DD-PBE0 gives Cl on O's site in amorphous In-Ga-Zn oxide (In:Ga:Zn = 1:1:2) (remark: a learned potential made the glass; not checked against measurements; the sites that gave a value needn't be typical) a standard deviation over sites of the Fermi level, counted upwards from the conduction band minimum, at which the ion takes two electrons and parts into a neutral O vacancy and a distant ion (charge +1) of 0.24 eV. harmonic transition-state theory on optB88-vdW//rev-vdW-DF2 gives NH<sub>3</sub>* → NH<sub>2</sub>* + H* on Cp-precovered Ir(111) (1.2 Cp/nm²) (slab cell with a surface area of 1.61 nm²) (remark: the same calculation in rev-vdW-DF2 missed its lab check on clean surfaces' barriers) a log10(k<sub>f</sub>/s⁻¹) at 200 °C of 1.4, a log10(k<sub>f</sub>/s⁻¹) at 300 °C of 3.3, a log10(k<sub>f</sub>/s⁻¹) at 400 °C of 4.7 and a lg(k<sub>rev</sub>/s⁻¹) at 300 °C, site-normalised, unit coverages of 5.5. rev-vdW-DF2 predicts that the band of the symmetric Si-Cl stretch of Cl bonded to Si (mixed with the motion of the slab's own bonds; Si-Si stretch of Si bonded to three Cl and Si; the lower in wavenumber of 2 such; one mode per cell) at the reacting site after the step SiCl4(g) → SiCl3* + Cl* (at two bonded surface atoms (bare Si and bare Si)) on Si(110) covered with hydrogen except at the reacting site (1.3 nm² per periodic cell) (remark: the product may have lower forms; less sure, as it couples to atoms that were held) has a harmonic normal-mode frequency of 368 cm-1. ωB97M-V/SMD//B3LYP-D4 predicts that the second transition state in the aqueous cleavage of the Si-N bond of SiF2-NH in the ring SiF2NH(SiH2NH)3 (a cluster model of silicon nitride) by OH⁻ (3 further explicit waters, etchant at 1 mol/L, associative path; at this point: 2 H transfers) has a WBI of the Si–N bond to the leaving group of 0.77, an IAO atomic charge at the Si centre of 1.86 e and an IAO charge on the leaving N of -1.19 e. r2SCAN+rVV10 predicts that the reaction GaMe3 → GaMe2* + Me* (dissociative adsorption) on pristine Ta(110) surface (in-plane supercell area 1.23 nm²) has a difference in zero-point energy between the transition state and the adsorbed state of -0.02 eV, a ZPE correction to the transition state energy, referenced to the separated reactants of -0.04 eV, a ΔZPE_ads before reaction of -0.02 eV and a ZPE(product) − ZPE(separated reactants) of -0.03 eV. r2SCAN+rVV10 gives the band of the rock of CH2 bonded to C and N (mixed with the C-C stretch of CH2 bonded to C and N; the 3rd highest in wavenumber of 4 such; one mode per cell) at the reacting site after the step O-H* + SiMe3(NC4H8) → O-SiMe2(NC4H8)* + CH4 on low-cristobalite SiO<sub>2</sub>(101) (single-silanol coverage: 4.9 nm⁻²) (1.6 nm² per periodic cell) (remark: the product may have lower forms) an assigned motion's contribution to the vibrational band of 22 %. r2SCAN+rVV10 predicts that antipolar o-HfO<sub>2</sub> (Pbca) with 6.25% of cation sites occupied by La and 6.25% by Ta (lattice-matched to the polar phase's (001) plane under +2% biaxial strain, own minimum-energy orientation, cation disorder from a single Hf<sub>28</sub>La<sub>2</sub>Ta<sub>2</sub>O<sub>64</sub> SQS) has an effective coordination of La atoms of 6.8, an average bond distance of La to its bonded neighbors of 2.388 Å, an effective coordination of Hf atoms of 6.7, an average bond distance of Hf to its bonded neighbors of 2.150 Å, an effective coordination of Ta atoms of 6.7 and an average bond distance of Ta to its bonded neighbors of 2.063 Å. r2SCAN-D4//ωB97X-D3(BJ) gives an intermediate formed when MoH(O)<sub>2</sub>Cl undergoes gas-phase ligand exchange with BH<sub>3</sub> to yield MoH<sub>2</sub>(O)<sub>2</sub> and BH<sub>2</sub>Cl (spin singlet, original and newly formed bonds coexisting) (remark: not checked against measurements) an enthalpy minus the summed enthalpies of the isolated reactants, all at 298 K of -77.6 kJ/mol.